| Compound | Space group | Method | Computed minimum direct energy gap [eV] |
|---|---|---|---|
| SnSi5 | P3m1 | SCAN | 0.747 |